DFT (r2SCAN) run on KMnBiCl₆ (No. 149), ISPIN = 1 (remark: doubtful) finished: lattice constant c = 6.651 Å
DFT-PBEsol run on Nb₂Cu₃Ti (No. 194) finished: density = 8.320 g/cm³, mean distance to the nearest neighbour = 2.563 Å, lattice constant a = 4.886 Å, lattice constant c = 8.192 Å, mean distance from the Ti site to its 6 nearest neighbours = 2.508 Å
hybrid DFT (HSE06) run on PbGe₃Te₄ (No. 160) finished: calculated band gap = 0.88 eV
DFT-PBEsol run on MnHgBr₂ (No. 12) finished: magnetic moment = 0.00 μB per atom
r2SCAN+rVV10 run on NbMn2Ga (Fm-3m), on the lattice of MoMn2Ga finished: density of states within about 0.2 eV of the Fermi level = 0.658 states/eV per atom, mean Fermi velocity = 3.640 10⁵ m/s, spin polarisation near the Fermi level = 2.26 %, largest spin moment on one atom = 3.263 μB
DFT (r2SCAN) run on Au₃Ni₄In₂ (No. 12) finished: formation energy = -0.04 eV per atom
r2SCAN+rVV10 run on GeH₂Br₂ (No. 12) (remark: doubtful) finished: hole mass (harmonic mean over directions) = 1.630 m_e
mBJ run on C₁₀H₂₂MnN₄O₁₆P₄ (No. 2) finished: magnetic moment = 0.09 μB per atom